ferroelectric orthorhombic HfO2, La_{Hf}–Ta_{Hf} complex, charge +1, spin 1/2, about C1 symmetry, nucleus: Hf with 7 O at 2.03 to 2.28 Å, 4.0 Å from the atom with the most spin / DFT-HSE06 (remark: a lower, rearranged state exists; the electron may be partly the host's own; the isotropic part lacks core polarization) / smallest-magnitude principal value of the ¹⁷⁷Hf hyperfine tensor 8.54 MHz / intermediate-magnitude principal value of the ¹⁷⁷Hf hyperfine tensor 8.77 MHz / principal component of A(¹⁷⁷Hf) with the largest absolute value 23.6 MHz